First-principles data

- P-4m2 GaAlAs2 with 6.8×10²⁰ Se atoms/cm³ occupying 3.12% of the As positions, ordered alloy, periodic array of neutral dopants, at the undoped r2SCAN lattice, site symmetry mm2: r²SCAN (remark: not checked against measurements) average distance from Se to its nearest neighbors 2.558 Å, smallest interatomic separation between Se and its nearest neighbors (NN) 2.509 Å, length of the longest bond between selenium and its nearest neighbours 2.608 Å, Se off-centering distance 0.00 Å, mean nearest-neighbour distance at the substitution site in the pristine host 2.457 Å